Within MACE-MPA-0 (machine-learned potential), BeCd3STe3 in P3m1 is found to have a lowest optical-branch frequency at the BZ center (negative for an imaginary mode) of -188.3 cm⁻¹.

ZrIr₂Cu in #123 was studied in r²SCAN, where its enthalpy of formation equals -0.59 eV atom⁻¹.

Within r²SCAN, TiIrRhPt in #47 (under uniaxial strain of +3% in the [100] direction) is found to have a V/N of 14.5 A^3/atom.

CdZn₃Se₂Te₂ in #6 (-3.6% (010) biaxial strain) was studied in PET-MAD-S 1.6 (machine-learned potential) (remark: without LO-TO splitting), where its highest Γ-point phonon frequency equals 228 cm⁻¹.

SiGeO4 in P21212 was studied in r²SCAN, where its V/N equals 8.4 A^3/atom.

Within HSE06, Nb4C3 in C2/m is found to have an enthalpy of formation of -0.67 eV atom⁻¹.

Hf₂CuSn in #123 was studied in HSE06, where its C13 equals 97.63 GPa, its C33 equals 164.3 GPa, its C44 equals 84.24 GPa, its Poisson's ratio (Hill) equals 0.322, its longitudinal acoustic velocity (polycrystalline average) equals 3.928 km/s and its shear sound speed (polycrystalline) equals 2.012 km/s.

Li₃BiS₄ in #121 was studied in HSE06, where its C33 equals 41.05 GPa, its C44 equals 20.52 GPa, its maximum zone-centre phonon frequency ω_max of the modelled cell equals 375.7 cm⁻¹, its Poisson's ratio (Hill) equals 0.300, its longitudinal acoustic velocity (polycrystalline average) equals 3.804 km/s and its shear sound speed (polycrystalline) equals 2.034 km/s.

TiPt₂Se₄Te₂ in #164 (uniaxial [112̄0] strain of +2%, laterally clamped) was studied in v2-sregTM, where its net magnetic moment μ equals 0.03 Bohr magnetons per atom.

MgZn₂In₂Se₆ in #1 (+1% (100) biaxial strain) was studied in PBEsol, where its strain energy per atom equals 1.067 meV atom⁻¹ and its mean in-plane normal stress in the tension-positive convention equals 0.658 GPa.

Ga2SnTe4 in C2/m (on the lattice of Ga2GeTe4) was studied in HSE12s, where its calculated Eg equals 0.00 eV.

MgCd4Se5 in R3m (-1.2% biaxial strain in the (0001) plane) was studied in HSE06, where its lowest optical-branch frequency at the BZ center (negative for an imaginary mode) equals 25.39 cm⁻¹.

TaNbAs₄ in #8 (under uniaxial strain of +1.5% in the [001] direction) was studied in HISS+SOC, where its strain energy per atom equals 3.467 meV atom⁻¹ and its uniaxial stress (tension positive) equals 4.138 GPa.

MnZnSe₂ in #115 was studied in optB86b-vdW (remark: not the ground state), where its highest spin magnetic moment among all atomic sites equals 4.173 μB.

Within rVV10, hexagonal GeSb4Te7 in P-3m1 (+0.75% uniaxial strain along [11-20]) is found to have a strain energy per atom of 0.304 meV atom⁻¹ and a uniaxial stress (tension positive) of 0.389 GPa.

Ti₂GeC in #166 was studied in vdW-DF3-opt2, where its enthalpy of formation equals -0.84 eV atom⁻¹.